Calculated properties

gaseous SeCl4, name: selenium tetrachloride / B2GP-PLYP-D3(BJ)//ωB97X-D3(BJ) / EA_adiab: 3.67 eV
gaseous SeHMe, name: hydrido(methyl)selenium / r²SCAN-D4//ωB97X-D3(BJ) (remark: not checked against measurements; the ion is at best metastable) / AEA to a weakly bound anionic complex of fragments: -0.25 eV
gaseous ZrHCl2, name: dichlorohydridozirconium / B2GP-PLYP-D3(BJ)//ωB97X-D3(BJ) (remark: not checked against measurements; a ground state's spin is unsure) / EA_adiab: 1.22 eV / anion vertical electron detachment energy (VEDE): 1.39 eV
gaseous CoCp(CO)2, name: dicarbonyl(cyclopentadienyl)cobalt / CCSD(T)//ωB97X-D3(BJ) (remark: not checked against measurements) / EA_adiab: 0.24 eV / anion vertical electron detachment energy (VEDE): 1.05 eV
gaseous Ga(vinyl), name: vinylgallium / CCSD(T)//ωB97X-D3(BJ) (remark: not checked against measurements; more diffuse functions might bind the anion more; the ion is at best metastable) / EA_adiab: 0.06 eV / anion vertical electron detachment energy (VEDE): 0.07 eV
gaseous Zr(allyl)Cl2, name: (allyl)dichlorozirconium / ωB97M-V//ωB97X-D3(BJ) (remark: not checked against measurements) / EA_adiab: 1.39 eV
gaseous AlHBr2, name: dibromohydridoaluminium / ωB97M-V//ωB97X-D3(BJ) (remark: not checked against measurements) / EA_adiab: 1.01 eV / anion vertical electron detachment energy (VEDE): 2.08 eV
gaseous BCl2(OiPr), name: dichloro(isopropoxy)borane / r²SCAN-D4//ωB97X-D3(BJ) (remark: not checked against measurements; the ion is at best metastable; a dipole-bound anion wouldn't show in this basis) / EA_adiab: -0.12 eV
gaseous IrOCl, name: chlorooxoiridium / ωB97M-V//ωB97X-D3(BJ) (remark: not checked against measurements; a ground state's spin is unsure) / EA_adiab: 2.69 eV
gaseous CH3SiH(O)CH3 / ωB97M-V//ωB97X-D3(BJ) (remark: not checked against measurements) / EA_adiab: 2.98 eV
gaseous WHF, name: fluorohydridotungsten / r²SCAN-D4//ωB97X-D3(BJ) (remark: not checked against measurements; a ground state's spin is unsure) / EA_adiab: 0.94 eV / anion vertical electron detachment energy (VEDE): 1.10 eV
gaseous AlMe2(OSiMe3), name: dimethyl(trimethylsiloxo)aluminium / ωB97M-V//ωB97X-D3(BJ) (remark: not checked against measurements; the ion is at best metastable) / EA_adiab: -0.11 eV / anion vertical electron detachment energy (VEDE): 0.78 eV
gaseous Pt(allyl)2, name: bis(allyl)platinum / r²SCAN-D4//ωB97X-D3(BJ) (remark: not checked against measurements; the ion is at best metastable) / adiabatic electron affinity including structural rearrangement of the anion: -0.14 eV / vertical detachment energy of the rearranged negative ion: 0.39 eV
gaseous SiH3(OAc), name: (acetato)silane / r²SCAN-D4//ωB97X-D3(BJ) (remark: not checked against measurements; the ion is at best metastable) / EA_adiab: -0.37 eV / anion vertical electron detachment energy (VEDE): 1.43 eV
gaseous CF3CH2I, name: 1,1,1-trifluoro-2-iodoethane / PBE0-D3(BJ)//ωB97X-D3(BJ) (remark: not checked against measurements) / EA_adiab: 1.17 eV / anion vertical electron detachment energy (VEDE): 2.82 eV
gaseous WOI, name: iodooxotungsten / B2GP-PLYP-D3(BJ)//ωB97X-D3(BJ) (remark: not checked against measurements; a ground state's spin is unsure) / EA_adiab: 1.88 eV
gaseous SiH2(tBu), name: (tert-butyl)dihydridosilicon / PBE0-D3(BJ)//ωB97X-D3(BJ) (remark: this method's mean absolute error is over its lab check's limit) / EA_adiab: 1.21 eV
gaseous SiHCl2Br, name: bromodichlorosilane / B2GP-PLYP-D3(BJ)//ωB97X-D3(BJ) (remark: not checked against measurements) / EA_adiab: 0.63 eV / anion vertical electron detachment energy (VEDE): 2.66 eV
gaseous InMe(NH3), name: ammine(methyl)indium / r²SCAN-D4//ωB97X-D3(BJ) (remark: not checked against measurements; the ion is at best metastable; a dipole-bound anion wouldn't show in this basis) / AEA to a weakly bound anionic complex of fragments: 0.10 eV
gaseous LaCl(OMe), name: chloro(methoxo)lanthanum / ωB97M-V//ωB97X-D3(BJ) (remark: not checked against measurements) / EA_adiab: 0.93 eV
gaseous CHF=CF, name: 1,2-difluorovinyl radical / B2GP-PLYP-D3(BJ)//ωB97X-D3(BJ) / EA_adiab: 1.98 eV
gaseous NH2CH2CH2 / ωB97M-V//ωB97X-D3(BJ) (remark: not checked against measurements) / EA_adiab: 0.25 eV
gaseous SiHMe2, name: hydridodimethylsilicon / r²SCAN-D4//ωB97X-D3(BJ) (remark: this method's mean absolute error is over its lab check's limit) / EA_adiab: 0.77 eV
gaseous TiCpH, name: (cyclopentadienyl)hydridotitanium / r²SCAN-D4//ωB97X-D3(BJ) (remark: not checked against measurements; a ground state's spin is unsure; more diffuse functions might bind the anion more) / EA_adiab: 0.50 eV / anion vertical electron detachment energy (VEDE): 0.52 eV